formula  case  method  remark  result
gas-phase reaction e + MnOCl₂ → MnOCl⁺ + Cl + 2e with rearrangement of the fragment ion  -  B2GP-PLYP-D3(BJ)//ωB97X-D3(BJ)  not checked against measurements; spin-contaminated; a ground state's spin is unsure  thermochemical threshold energy at 0 K 12.17 eV
a-InGaZnO₄ (cooling rate 270 K/ps)  O atom (neighbours Zn at 1.92 Å (which has 5 O), Zn at 1.97 Å (4 O), In at 2.02 Å (5 O); 3.97 Å from the defect) at an O vacancy holding one H (charge -1; as H on metal; the missing O was bonded to 1 In, 1 Ga and 1 Zn; nearest metals Zn at 1.5 Å, Ga at 2.0 Å, In at 2.8 Å, In at 3.2 Å and Ga at 3.3 Å)  LAK ΔSCF on r2SCAN geometries  not checked against measurements; a learned potential made the glass; it may ionize in a larger cell; metals trap two of the electrons, and in HSE06 such forms are almost never as stable as charge +1; without the cell's charged background, about 0.2 eV higher per unit of positive charge  core-level O 1s binding-energy shift (relative to its element's mean in the defect-free film) -0.71 eV